First-principles data

VRh2Zn in P4/mmm
functional: r²SCAN
on-site magnetic moment m_V: 1.10 μ_B
on-site magnetic moment m_Rh: -0.06 μ_B

Zn2PdF6 in P-31m
functional: r²SCAN
bulk modulus divided by modulus of rigidity: 3.03
longitudinal sound velocity: 5.22 km s⁻¹
transverse elastic wave velocity v_t: 2.50 km s⁻¹
average acoustic velocity: 2.81 km s⁻¹
Debye temperature T_D: 363 K
κ_L,min: 1.1 W/(m K)

Hf6CoP2 in P-62m
functional: r²SCAN
remark: metallic, and in good metals electrons carry most of the heat
bulk modulus divided by modulus of rigidity: 1.66
longitudinal sound velocity: 4.72 km s⁻¹
transverse elastic wave velocity v_t: 2.73 km s⁻¹
average acoustic velocity: 3.03 km s⁻¹
Debye temperature T_D: 345 K
κ_L,min: 0.83 W/(m K)

TiCoAl in P63/mmc
functional: r²SCAN
real part of the relative permittivity at 633 nm: 11
Im(ε) at 633 nm: 29